Calculated properties

Crystal; Symmetry; Case; Theory; Remark; Result
monoclinic HfO2; P2_1/c, No. 14; scandium on the hafnium site neighboring scandium on the hafnium site, charge 0, atom: O with 1 O at 1.49 Å, 2 Hf at 2.20 Å and 1 Sc at 2.26 Å, 2.3 Å from the defect; DFT-r2SCAN; -; "net Bader charge on O in the ground state -0.74 e; shift in the QTAIM atomic charge of O from its value in the defect-free crystal 0.55 e"
bare β-Si3N4(0001); -; etch step CHF3(g) → CHF (on 1 N) + 2 F (each on 1 Si), with the surface's Si-N parted, and Si-N and Si-N formed (CHF3 breaking its C-F bond), 1.50 nm² cell; r2SCAN+rVV10; the surface is metastable, as it has a lower form; "q_Hirshfeld(reacting N, TS) -0.42 e; q_Hirshfeld(reacting C, TS) 0.37 e; q_Hirshfeld(reacting F, TS) -0.18 e; change in outward dipole moment per cell from the initial surface to the adsorbed products -0.14 e Å"
bare α-Al2O3(1-102) slab; -; ordered monolayer of the thiol C10H5F17S (R-SH → RS* + H*, R = 1H,1H,2H,2H-perfluorodecyl, H* on a surface anion), 3.08 molecules/nm², 3 per cell; optB88-vdW on rev-vdW-DF2 geometries; "this kind of calculation missed its lab check; such changes were mostly too negative"; surface-dipole contribution to the work function change on coating (vacuum-level step, no band bending) 1.17 eV
conversion of [Zr(OH)4(H2O)2] to [Zr(C6H5O)(OH)3(H2O)2] in water with uptake of C6H6O and release of H2O; -; ligand, in any protonation state: phenolate; PBE0-D3(BJ)/SMD//B3LYP-D4 with no outer waters; not checked against measurements, and ωB97M-V/SMD's mean absolute error on binding constants is 9.3 log units; log_10 K (25 °C) 2.7
non-crystalline Ga-Zn oxide of metal composition Ga:Zn = 5:1; -; "O atom (bonded to 3 Ga; 3.42 Å from the defect) at an O vacancy (charge +2; the missing O was bonded to 2 Ga and 1 Zn; nearest metals Ga at 2.0 Å, Ga at 2.1 Å, Zn at 2.5 Å, Ga at 3.6 Å and Zn at 3.7 Å)"; DFT-r2SCAN; "such values missed their lab check; a learned potential made the glass"; "¹⁷O quadrupole coupling C_Q (eQV_zz/h) 4.62 MHz; asymmetry parameter η of the electric field gradient tensor 0.82"
α-cristobalite SiO2(101) with 4.9 single silanols per nm²; -; "band of the O-H stretch of weakly hydrogen-bonded OH bonded to Si (the highest in wavenumber of 3 such; one mode per cell) at the reacting site after the step Hf-O-H* + TiCl4 → Hf-O-TiCl3* + HCl (earlier: HfCl4 binds at O-H and loses Cl as HCl, then H2O replaces the grafted group's Cl with OH, releasing HCl (three times)), 1.6 nm² cell"; r2SCAN+rVV10; "such values missed their lab check in r2SCAN+rVV10; the product may have lower forms; rough for a hydrogen-bonded group"; anharmonic frequency (Morse estimate) 3589 cm-1
HfO4Zr; Pc, No. 7; interstitial nitrogen, overall spin moment 1 μB when the defect charge is +4, 0 μB when it is +3, metastable arrangement when it is +3; HISS + one-dimensional multiphonon theory with HSE06 coupling; "one charge is never the lowest (negative U); an unsure charge correction; the host also self-traps holes; the repulsion is overstated; such values missed their lab check badly, and real capture can be far faster"; σ_p (direct multiphonon, 300 K, q = +3) 7.8e-22 cm²
an extra Au atom in amorphous Si3N4; -; mean over cells' lowest sites; DD-PBE0 on r2SCAN geometries; "not checked against measurements; a learned potential made the glass; the guest binds to a flaw of the glass in some cells; charge or spin leaves the guest in some cells"; (2+/+) level relative to the valence band maximum 0.55 eV
amorphous Ga-Zn oxide (Ga:Zn = 1:2); -; "O atom (bonded to 1 Ga and 2 Zn; 2.77 Å from the defect) at interstitial H (charge +1; as a hydroxyl; nearest metals Zn at 2.4 Å, Zn at 2.4 Å, Zn at 2.4 Å, Ga at 2.6 Å and Zn at 2.8 Å)"; DFT-r2SCAN; "not checked against measurements; a learned potential made the glass; includes a lasting rearrangement of the glass; without the cell's charged background, about 0.2 eV higher per unit of positive charge; with the core hole its sign may differ"; "initial-state ΔBE(O 1s) vs. the O mean in the defect-free film -0.72 eV; initial-state O 1s core-level binding energy shift relative to the same atom in the defect-free structure -0.28 eV"
conversion of [As(H3SiO4)(OH)2] to [As(H3SiO4)2(OH)] in water with uptake of H4SiO4 and release of H2O; -; ligand, in any protonation state: silicate; ωB97M-V/C-PCM//B3LYP-D4 with no outer waters; not checked against measurements, and ωB97M-V/SMD's mean absolute error on binding constants is 9.3 log units; log_10 K (25 °C) -0.7
AlN:Li,Hf (4.17 and 8.33 cat%, respectively), layered hexagonal structure with the layers fixed flat; -; no applied stress, one SQS realization with cell contents Al42Hf4Li2N48; r2SCAN+rVV10; -; "CN_eff(Al) 4.6; mean bond length around Al 1.952 angstrom; CN_eff(Hf) 4.8; mean bond length around Hf 2.072 angstrom; CN_eff(Li) 4.7; mean bond length around Li 2.076 angstrom"
[Pb(C2H7O7P2)(H2O)4]⁺ in aqueous solution; -; "pentagonal pyramidal, singlet, ligand bound by 2 phosphoryl O, protonated at alcohol O and phosphoryl O ×3; ligand, in any protonation state: 1-hydroxyethane-1,1-diphosphonate"; B3LYP-D4/C-PCM with 12 explicit outer waters; -; "mean Pb–O_phosphoryl distance 2.557 angstrom; Pb–water bond distance (avg.) 2.692 angstrom; H-bond count with outer waters (solute as donor) 10; number of H-bonds accepted from outer-shell waters 9"
Mo; Im-3m, No. 229; randomly placed Ag atoms on Mo sites, concentration of 12.0 per 100 host sites; DFT-PBEsol; -; "mass per unit volume 10.5 g/cm³; volume change relative to the perfect crystal with the same number of lattice sites (uncertainty at least 0.5 percentage points) 1.0 %"
TaC(100)-supported Nb_4 cluster (bare support); -; most stable horizontal arrangement; r2SCAN+rVV10; -; "minimum intra-cluster Nb-Nb bond length 2.60 angstrom; shortest interatomic distance to C in the surface 2.05 angstrom; overall charge state of the cluster from Bader charge analysis 1.24 e; Σm_Hirshfeld over the cluster atoms (spin only) 1.8 Bohr magnetons; cluster/support interaction energy with the isolated cluster kept at its adsorbed geometry (positive for attraction) 13.69 eV"
wurtzite AlN; -; vanadium on the aluminum site, charge +1, spin 1/2, about Cs symmetry, nucleus: Al with 4 N at 1.88 to 1.92 Å, 3.12 Å from the atom with the most spin; DFT-HSE06; sensitive to the k-mesh; "quadrupole coupling constant C_Q(²⁷Al) 4.02 MHz; η_Q 0.50; spin density integrated over the atom's Voronoi cell 0.001 electrons"
HNMe2 adsorbed on fluorinated hexagonal La2O3(0001), with 15.0 F per nm²; -; not dissociated, surface concentration 0.83E14 cm-2; RPBE-D3//r2SCAN+rVV10; "not checked against measurements; one of several forms of this termination; the surface is metastable, as it has a lower form"; adsorption energy (negative if bound) -1.01 eV